formula & space group & system & functional & remark & result & experimental value \\
\hline
CaInAlSe₄ & I4̄, #82 & - & HSE & - & a 6.637 Å; lattice constant c 9.497 Å; mass per unit volume 3.952 g/cm³; ⟨d_NN⟩ 2.489 Å; min. In–1NN distance 2.587 Å; longest In–X distance (X = first-shell neighbor) 2.587 Å & - \\
Co₄Pd₃Ni₃ & P3m1, #156 & - & r²SCAN & - & a 2.601 Å; lattice constant c 20.75 Å; mass per unit volume 9.983 g/cm³; ⟨d_NN⟩ 2.489 Å & - \\
PbSi5 & Fmm2 & -1% uniaxial strain along [100] & r²SCAN & - & a 3.938 Å; lattice constant b 9.647 Å; lattice constant c 30.34 Å; mass per unit volume 4.006 g/cm³; ⟨d_NN⟩ 2.402 Å; min. Si–1NN distance 2.350 Å & - \\
Cu₃Sn & P6₃/mmc, #194 & +2.4% equibiaxial strain in (112̄0) & r²SCAN & - & a 5.603 Å; lattice constant c 4.344 Å; mass per unit volume 8.940 g/cm³; ⟨d_NN⟩ 2.600 Å; min. Cu–1NN distance 2.563 Å; longest Cu–X distance (X = first-shell neighbor) 3.026 Å & unstrained Cu3Sn (orthorhombic Cu3Ti type, Pmmn): density = 8.9 g/cm³ \\
Mn3Fe2Co2 & Fmmm & at 6 GPa & r²SCAN & doubtful: the run may have ended in a false, metastable or unconverged electronic or spin state & a 2.741 Å; lattice constant b 4.030 Å; lattice constant c 28.09 Å; mass per unit volume 8.444 g/cm³; ⟨d_NN⟩ 2.415 Å; min. Fe–1NN distance 2.406 Å & - \\
ordered Cs₀.₇₅Na₀.₂₅Te & Immm, #71 & under uniaxial strain of -0.8% in the [001] direction & HSE & - & a 5.887 Å; lattice constant b 6.608 Å; lattice constant c 20.43 Å; mass per unit volume 3.894 g/cm³; ⟨d_NN⟩ 3.254 Å; min. Cs–1NN distance 3.880 Å & - \\
La4RhAu2In & R-3m & at 3 GPa & r²SCAN & - & a 5.283 Å; lattice constant c 25.45 Å; mass per unit volume 9.455 g/cm³; ⟨d_NN⟩ 3.044 Å; min. La–1NN distance 2.843 Å; longest La–X distance (X = first-shell neighbor) 3.649 Å & - \\
C₃H₃BrN₂Se₃ & P2₁/m, #11 & - & HSE06+D3 & doubtful: two programs disagree under rVV10 & a 7.000 Å & - \\
C7H8O & P21 & - & rVV10 & - & a 5.676 Å; lattice constant b 4.711 Å; lattice constant c 10.71 Å; mass per unit volume 1.256 g/cm³; ⟨d_NN⟩ 1.100 Å; ∠(a, c) of the conventional cell 92.81 ° & - \\
Y₂AgCd & P4/mmm, #123 & +1.2% equibiaxial strain in (001) & r²SCAN & - & a 3.706 Å; lattice constant c 7.351 Å; mass per unit volume 6.546 g/cm³; ⟨d_NN⟩ 3.180 Å; min. Cd–1NN distance 3.244 Å; longest Cd–X distance (X = first-shell neighbor) 3.706 Å & - \\
Ti₂Nb₂MoNi & P4mm, #99 & - & r²SCAN & - & a 3.147 Å; lattice constant c 9.583 Å; mass per unit volume 7.633 g/cm³; ⟨d_NN⟩ 2.694 Å; min. Nb–1NN distance 2.683 Å; longest Nb–X distance (X = first-shell neighbor) 3.362 Å & - \\
K₂AgMnBr₆ & C2/m, #12 & FM ordering & r²SCAN & - & a 12.78 Å; lattice constant b 7.439 Å; lattice constant c 7.591 Å; mass per unit volume 4.058 g/cm³; ⟨d_NN⟩ 2.741 Å; ∠(a, c) of the conventional cell 125.2 ° & - \\
C10H8N2S2 & P21/c & at 6 GPa & HSE06+D3 & - & a 7.990 Å; lattice constant b 6.097 Å; lattice constant c 8.503 Å; mass per unit volume 1.942 g/cm³; ⟨d_NN⟩ 1.231 Å; min. S–1NN distance 1.707 Å & - \\
Sc₂TaNbO₈ & Pnc2, #30 & pressurized to 8 GPa & r²SCAN & - & a 4.977 Å; lattice constant b 4.472 Å; lattice constant c 12.06 Å; mass per unit volume 6.084 g/cm³; ⟨d_NN⟩ 1.952 Å; min. O–1NN distance 1.883 Å & - \\
C₆H₁₂AgN₂O₈ & P1̄, #2 & +2.4% equibiaxial strain in (001) & r²SCAN+D3(BJ) & - & a 4.775 Å; lattice constant b 6.582 Å; lattice constant c 8.861 Å; mass per unit volume 2.160 g/cm³; ⟨d_NN⟩ 1.155 Å; min. N–1NN distance 1.287 Å & - \\
Ti5Ru6 & Immm & - & r²SCAN & - & a 4.283 Å; lattice constant b 6.074 Å; lattice constant c 12.75 Å; mass per unit volume 8.465 g/cm³; ⟨d_NN⟩ 2.588 Å; min. Ru–1NN distance 2.553 Å & - \\